r2SCAN+rVV10//rev-vdW-DF2 predicts that the surface reaction cyclo[C(CH(CH3)2)CHCHC(CH3)(O)CHCH](a) → cyclo[C(C(CH3)2)CHCHC(CH3)(O)CHCH](a) + H(a) on the Ru(10-11) facet (remark: the same calculation in rev-vdW-DF2 missed its lab check) has a reaction barrier measured from the adsorbed reactant of 0.09 eV.

optB88-vdW//rev-vdW-DF2 predicts that the reaction COOH* → CO* + OH* on Mo(111) (remark: the same calculation in rev-vdW-DF2 missed its lab check) has a reaction barrier measured from the adsorbed reactant of 0.16 eV.